- wurtzite ZnO (P63mc): r²SCAN work of adhesion to Ag(001) by r2SCAN 0.91 J/m², energy of the interface with Ag(001) by r2SCAN 1.20 J/m², wetting ratio with Ag(001) by r2SCAN 0.45
- SrZnO2 (strontium zinc oxide) (Pnma): r²SCAN work of adhesion to Ag(001) by r2SCAN 0.52 J/m², energy of the interface with Ag(001) by r2SCAN 1.40 J/m², wetting ratio with Ag(001) by r2SCAN 0.26
- O6Sc2W (P321): r²SCAN work of adhesion to Ag(001) by r2SCAN 0.21 J/m², energy of the interface with Ag(001) by r2SCAN 2.06 J/m², wetting ratio with Ag(001) by r2SCAN 0.10